First-principles data

Crystal  Symmetry  Method  Formation energy [eV atom⁻¹]
Nb5IrRh4  P4/mmm  r2SCAN  -0.48